Calculated properties

FeAlF6 (P-31c); DFT (LDA); maximum local spin moment: 4.304 Bohr magnetons
Ti4TaNb3C8 (C2/m), neutral Ta-on-Ti antisite (site 1 of 2), 48-atom cell, from the pure elements; DFT (r2SCAN); defect formation enthalpy ΔHf: 0.53 eV
Co7NiCu4 (P3m1); MACE-MPA-0 (machine-learned potential); bulk modulus K: 168 GPa
Au4In3Sb (I4/mmm), neutral Au vacancy (next to 4 In and 2 Sb), 32-atom cell; hybrid DFT (HSE06) (remark: doubtful); average DOS within approximately ±0.4 eV of the Fermi level: 0.306 states/eV per atom
PrZn3P3 (P63/mmc), substitutional Au on the Zn site (3-fold site), 1 in 18; DFT (r2SCAN) (remark: doubtful: the cells may be in different spin or electronic states, so their differences needn't come from the stated change); substitution energy E_sub: 1.13 eV
TiVPt6 (P4/mmm), substitutional Cu on the Pt site (next to 8 Pt and 4 V), 1 in 24; MACE-MPA-0 (machine-learned potential); substitution energy E_sub: 0.65 eV
TiAsS4 (P2/m), two-dimensional (2D) nanosheet, 1 layer; r2SCAN+D3(BJ); formation energy per atom: -0.72 eV/atom
half-Heusler VRuSb(110) slab, 12.7 Å film; hybrid DFT (HSE06) (remark: doubtful: it includes the strain energy of another functional's geometry); surface energy σ: 1.88 J/m^2
AgCuIn4 (P4/mmm); HSE12+SOC; cell volume per atom: 22.6 A^3/atom
CrNi5Zn4(110) slab (P4/mmm), 3.6 Å film; DFT (r2SCAN); work function: 4.56 eV
Ni2GeO4 (nickel germanate) (I41/amd), substitutional In on the Ge site, 1 in 4; DFT (r2SCAN); unit cell dimension a: 5.850 Å; c: 8.367 Å; average nearest-neighbor distance at the 4-coordinate dopant site: 2.043 Å; relative change in volume per atom: 2.862 %
CaMgY2Au4 (R-3m), substitutional Zr on the Ca site, 1 in 4; vdW-DF2; average DOS within approximately ±0.4 eV of the Fermi level: 0.596 states/eV per atom
CdI2-type calcium iodide, two-dimensional (2D) nanosheet, 2 layers; r2SCAN+D3(BJ)-ATM; energy of cleavage: 0.15 J/m^2
Ta4Ru3RhGa2Al2 (Imm2); DFT-PBEsol (remark: doubtful: it relaxed to a cell whose proportions differ from the given one's by over 8%); vL (polycrystal): 5.046 km s⁻¹; transverse acoustic velocity vT in polycrystalline form: 2.378 km s⁻¹; Debye temperature from elastic constants: 323.7 K
ordered InAs0.5Sb0.5 (P1), substitutional Ge on the Sb site (site 1 of 2), 1 in 8; PET-OMat-S (machine-learned potential); substitution energy E_sub: 0.67 eV
LiLa2AuO2Te2 (P-4m2), neutral Au-on-Te antisite, 32-atom cell; DFT (r2SCAN); mean outward NN displacement Δr around the defect: -0.138 Å; maximum host-atom displacement Δr_max: 0.194 Å